Simulation summary

a-InGaZnO4 obtained at a quenching rate of 270 K ps⁻¹, Ga atom (bonded to 4 O at 1.80 to 1.89 Å) (the higher in coupling of 2 such), defect-free, quenched sample 5
functional: HSE06 on r²SCAN geometries
remark: such values missed their lab check; a learned potential made the glass; the sign means little, as η is near 1
C_Q(⁷¹Ga): 17.9 MHz